{"compound": "RuSi", "space_group": "F-43m", "method": "DFT-PBEsol", "total energy with respect to the CsCl structure type [meV per atom]": 1079}
{"compound": "CsBr", "space_group": "P6_3/mmc", "system": "started as wurtzite", "method": "DFT-r2SCAN", "total energy with respect to the CsCl structure type [meV per atom]": 64.86}
{"compound": "naquite (FeSi)", "method": "RPA@r²SCAN", "total energy with respect to the CsCl structure type [meV per atom]": -81.20}
{"compound": "L10 PdCu", "space_group": "P4/mmm", "method": "WC", "remark": "doubtful: it includes the strain energy of another functional's geometry", "total energy with respect to the CsCl structure type [meV per atom]": 0.82}
{"compound": "BaZn", "space_group": "Cmcm", "method": "DFT-HSE06", "remark": "doubtful: it includes the strain energy of another functional's geometry", "total energy with respect to the CsCl structure type [meV per atom]": -4.38}